Computed values

PBEsol on HSE06 geometries predicts that a substitutional calcium impurity at the aluminum site adjacent to a substitutional titanium impurity at the aluminum site in wurtzite aluminum nitride (charge +1, spin 1/2, about C1 symmetry, nucleus: Al with 4 N at 1.85 to 1.90 Å, 1.9 Å from the atom with the most spin, the higher in isotropic coupling's size of 2 such) (remark: the isotropic part lacks core polarization) has a ²⁷Al isotropic hyperfine coupling constant of -19.6 MHz and an axial part b of the aluminum-27 hyperfine interaction (A∥ = A_iso + 2b) of 0.46 MHz.